Calculated properties

hexagonal Fe3As (space group #194) / PBEsol / near-Fermi-level density of states (DOS, window half-width ≈ 0.2 eV): 0.982 states/eV per atom / spin polarization near the Fermi level: -19.24 % / Voigt–Reuss–Hill shear modulus: 41.21 GPa / polycrystalline Young's modulus (Hill): 113.2 GPa / elastic stiffness coefficient c11: 231.7 GPa / elastic stiffness coefficient c12: 125.8 GPa
hexagonal Ca2LaGa6 (space group #191), (10-10) surface, 12.7-Å-thick slab / HSEsol / near-Fermi-level density of states (DOS, window half-width ≈ 0.2 eV): 0.639 states/eV per atom
tetragonal CaY2Cu (space group #123) / LDA / near-Fermi-level density of states (DOS, window half-width ≈ 0.2 eV): 1.312 states/eV per atom / average Fermi velocity: 2.171 10⁵ m/s
tetragonal Pt4Pd4Zn (space group #139) / vdW-DF2 / near-Fermi-level density of states (DOS, window half-width ≈ 0.2 eV): 1.164 states/eV per atom
monoclinic TiV6Mn2 (space group #12), (100) surface, 13.2-Å-thick slab / r²SCAN+rVV10 / near-Fermi-level density of states (DOS, window half-width ≈ 0.2 eV): 1.086 states/eV per atom
monoclinic Zr2Ti3Si4 (space group #14), (010) surface, 6.8-Å-thick slab / r²SCAN+SOC / near-Fermi-level density of states (DOS, window half-width ≈ 0.2 eV): 0.807 states/eV per atom
CuNiO2 (space group C2/m), (100) surface, 12.1 Å film / LDA / near-Fermi-level density of states (DOS, window half-width ≈ 0.2 eV): 0.484 states/eV per atom / spin polarization near the Fermi level: 10.76 % / largest on-site spin moment: 1.080 Bohr magnetons
tetragonal YPt2GaGe (space group #129), (100) surface, 8.3-Å-thick slab / HISS (remark: doubtful) / near-Fermi-level density of states (DOS, window half-width ≈ 0.2 eV): 0.365 states/eV per atom
NbCr (space group Pm-3m) / PBEsol / near-Fermi-level density of states (DOS, window half-width ≈ 0.2 eV): 0.812 states/eV per atom / average Fermi velocity: 5.752 10⁵ m/s / Voigt–Reuss–Hill shear modulus: 64.37 GPa / polycrystalline Young's modulus (Hill): 176.1 GPa / elastic stiffness coefficient c11: 384.0 GPa / elastic stiffness coefficient c12: 141.9 GPa
tetragonal BaLa3 (space group #123), (110) surface, 13.1-Å-thick slab / PBEsol / near-Fermi-level density of states (DOS, window half-width ≈ 0.2 eV): 1.699 states/eV per atom
monoclinic Sc6As2S (space group #12), (010) surface, 7.4-Å-thick slab / r²SCAN / near-Fermi-level density of states (DOS, window half-width ≈ 0.2 eV): 1.058 states/eV per atom
TaIr5 (space group Cmmm) / r²SCAN+SOC / near-Fermi-level density of states (DOS, window half-width ≈ 0.2 eV): 0.552 states/eV per atom
MgNiP (space group P4/nmm), (100) surface, 9.4 Å film / LDA / near-Fermi-level density of states (DOS, window half-width ≈ 0.2 eV): 0.592 states/eV per atom
rhombohedral Cu4GaTe5 (space group #160), (11-20) surface, 4.2-Å-thick slab / optB88-vdW (remark: doubtful) / near-Fermi-level density of states (DOS, window half-width ≈ 0.2 eV): 0.588 states/eV per atom
IrRh4 (space group I4/m), (110) surface, 8.5 Å film / LDA / near-Fermi-level density of states (DOS, window half-width ≈ 0.2 eV): 1.471 states/eV per atom
PtNiAl2, thin film exposing the (110) face, t ≈ 8 Å, outermost Al atoms replaced with Ti / PBEsol (remark: doubtful) / near-Fermi-level density of states (DOS, window half-width ≈ 0.2 eV): 0.672 states/eV per atom
orthorhombic NbMoPt4 (space group #47), (110) surface, 6.8-Å-thick slab / WC / near-Fermi-level density of states (DOS, window half-width ≈ 0.2 eV): 0.772 states/eV per atom
hexagonal CaYPt4Sn2 (space group #187), (11-20) surface, 4.5-Å-thick slab / rev-vdW-DF2 (remark: doubtful) / near-Fermi-level density of states (DOS, window half-width ≈ 0.2 eV): 0.582 states/eV per atom
tetragonal TiIr2Ga (space group #139), (100) surface, 8.1-Å-thick slab / BLYP (remark: doubtful) / near-Fermi-level density of states (DOS, window half-width ≈ 0.2 eV): 0.657 states/eV per atom
monoclinic Ba3In2Bi4 (space group #12), (010) surface, 9.8-Å-thick slab / PBEsol / near-Fermi-level density of states (DOS, window half-width ≈ 0.2 eV): 0.512 states/eV per atom
L12 FePd3 (space group #221) / r²SCAN / near-Fermi-level density of states (DOS, window half-width ≈ 0.2 eV): 0.545 states/eV per atom / spin polarization near the Fermi level: -49.16 % / largest on-site spin moment: 3.579 Bohr magnetons; vs measured: ordered moment 2.73 μB (Cu3Au type, for Fe, 300 K, neutron diffraction and magnetization)
IrCo (space group Pnma), (001) surface, 10.3 Å film / r²SCAN+rVV10 / near-Fermi-level density of states (DOS, window half-width ≈ 0.2 eV): 0.990 states/eV per atom / spin polarization near the Fermi level: -10.78 % / largest on-site spin moment: 2.193 Bohr magnetons
SrAu6Ge (space group R-3m), (11-20) surface, 13.7 Å film / HSE06 / near-Fermi-level density of states (DOS, window half-width ≈ 0.2 eV): 0.238 states/eV per atom
Cu4Al, thin film exposing the (110) face, film thickness ~12 Å, {210}-oriented with respect to the parent cubic axes / optPBE-vdW / near-Fermi-level density of states (DOS, window half-width ≈ 0.2 eV): 0.314 states/eV per atom